Calculated properties

crystalline GaAlAs2 (P-4m2) with 3.4×10²⁰ cm⁻³ of Si impurities at 1.56% As-site occupancy, ordered alloy, periodic array of neutral dopants, at the undoped r2SCAN lattice, no spin-orbit coupling | DFT-r2SCAN (remark: not checked against measurements) | Fermi level below the valence band edge: 0.117 eV | Fermi level below the conduction band edge: 1.510 eV